Computed values

(001)-oriented SnMnSb₂O₈ surface in No. 65, terminated by a half layer of SbO₂, with SnO₂ beneath by DFT-r2SCAN → electron work function 5.77 eV
MgCr₃S₆O₂₄ in No. 146 by DFT-r2SCAN → formation energy -1.74 eV/atom
(101)-oriented AlCuKF₆ surface in No. 62, F-terminated, with Cu and K beneath, from the bulk band edges by DFT-HSE06 → EA 3.55 eV
anhydrous cadmium sulfate (CdSO₄) in No. 63, (010)-oriented surface, terminated by 2 O, with S beneath, from the bulk band edges by DFT-r2SCAN → E_vac − E_VBM 8.62 eV
(010)-oriented ordered Mg₀.₅Zn₀.₅S surface in No. 26, ZnS-terminated, with MgS beneath by DFT-r2SCAN → specific surface energy 0.49 J/m^2
Sr3Se2S in Immm, (103) surface, ending in Sr3Se2S over Sr3Se2S, from the bulk band edges by DFT-HSE06 → EA 1.93 eV
(010)-oriented AgRu₂P₄O₁₄ surface in No. 2, terminated by a half layer of AgRu, with O beneath by DFT-r2SCAN → electron work function 5.28 eV
Sb2S3 in C2/m, F on S's site, site 4i at 0.43 0 0.66 by r2SCAN+rVV10 with HSE06 band edges → (1+/1-) defect level above the top of the valence band 1.40 eV, (1+/1-) defect level below the bottom of the conduction band 0.21 eV
NbTa₂Se₆ in No. 12 by r2SCAN+rVV10 → computed Eg (monolayer) 0.00 eV
(100)-oriented Al₁₂AuY₄ surface in No. 229, AuAl₈-terminated, with Al beneath by DFT-r2SCAN → electron work function 4.27 eV
ZnₓFe₁₋ₓV₂O₄ (x = 0.5) in No. 88, substitutionally disordered alloy by DFT-HSE06 → computed bandgap 2.18 eV
yttrium indate (YInO₃) in No. 185, yttrium monovacancy, Wyckoff position 4b at (1/3, 2/3, 0.04), growth conditions that minimize the defect formation energy by r2SCAN with HSE06 band edges → E_form at the VBM (q = +3) 4.46 eV, E_form at the VBM (q = +2) 5.04 eV, E_form at the VBM (q = +1) 5.76 eV, E_form at the VBM (q = -2) 9.41 eV, E_form at the VBM (q = -3) 11.20 eV